Compound; Space group; Method; Static relative permittivity
orthorhombic Mg3ZnS4; Cmmm, #65; DFT-PBEsol; 22.4